Simulation summary

amorphous In-Ga oxide (In:Ga = 3:1), Ga atom (neighbours O at 1.83, 1.84, 1.91 and 1.97 Å; nearest metal Ga at 3.17 Å; 2.04 Å from the defect) at an O vacancy (charge +2; the missing O was bonded to 3 In and 1 Ga; nearest metals Ga at 2.0 Å, In at 2.3 Å, In at 2.7 Å, In at 2.8 Å and In at 3.1 Å)
functional: HSE06 ΔSCF on r²SCAN geometries
remark: not checked against measurements; a learned potential made the glass; without the cell's charged background, about 0.2 eV higher per unit of positive charge
Ga 2p core-level binding energy shift relative to the Ga average in the defect-free film: 0.58 eV

step Al(CH3)2Cl2* → Al(CH3)Cl2* + CH3* on the (001) surface of η2-CuAl (b < c < a) with Al/Cu termination
functional: harmonic transition-state theory on optB88-vdW//rev-vdW-DF2
remark: the same calculation in rev-vdW-DF2 missed its lab check on barriers
decadic logarithm of the forward rate coefficient in s⁻¹ at 200 °C: 6.4
decadic logarithm of the forward rate coefficient in s⁻¹ at 300 °C: 7.2
decadic logarithm of the forward rate coefficient in s⁻¹ at 400 °C: 7.8
log10 of the reverse rate coefficient in s⁻¹ per surface site at 300 °C, for unit coverages of the reacting species: 3.1

V_O–2H complex near the o-Hf0.5Zr0.5O2(100)/a-SiO2 interface, 5.9 Å into the orthorhombic Hf0.5Zr0.5O2 from interface 1
functional: r2SCAN
remark: one site in one model; the passivant doesn't stay bonded at the defect; the same calculation in HSE06 missed its lab check
CTL (+4/+2) relative to the o-Hf0.5Zr0.5O2 VBM: 1.69 eV

the gas-phase ion-pair formation e⁻ + La(SiMe3)Cl2 → LaCl2⁻ + SiMe3⁺ + e⁻
functional: r²SCAN-D4//ωB97X-D3(BJ)
remark: not checked against measurements
0 K thermochemical limit for the reaction: 7.24 eV

MoO2* → MoO* + O* on Si-terminated Mo3Si(110) with 14.8 Si/nm² preadsorbed, 1.35 nm² cell
functional: r²SCAN+rVV10//rev-vdW-DF2
remark: the same calculation in rev-vdW-DF2 missed its lab check on clean surfaces' barriers; the surface itself rearranges; an adsorbed state may be short-lived; the layer has a lower arrangement that the search missed; the saddle has no imaginary mode on a rigid slab; a lower path, on which other bonds change too, may exist; the barrier may be too low, as DFT didn't follow the whole path
reverse activation barrier from the separately adsorbed products: 1.68 eV

tetragonal SrTiO3 [I4/mcm], Cu on Ti's site, net spin 0 μB at charge +1 and 1 μB at charge 0
functional: HISS
remark: a lower electronic state was found; depends on the cell's size; may include a distortion of the host itself; such values missed their lab check
emission bandwidth at 0 K for electron capture by a center of charge +1: 0.62 eV

NbC [Fm-3m, #225], Ge diffusing by the vacancy mechanism, on Nb's site, paired with a vacancy of Nb
functional: PBEsol on r²SCAN geometries
remark: not checked against measurements; the ideal crystal is unstable in this method
vacancy–solute binding energy, positive for attraction: -0.06 eV

Tb-doped polar orthorhombic Hf0.5Zr0.5O2 (Pca2₁) with Tb on 18.8% of cation sites and charge-compensating vacancies on 4.69% of O sites, stress-free, one quasi-random Hf13Zr13Tb6O61 cell
functional: HSE06
remark: not checked against measurements; the polar phase is strongly distorted; a more distorted form of the stress-free polar phase is lower
Hill-averaged bulk modulus: 193 GPa
polycrystalline shear modulus in the Hill approximation: 83 GPa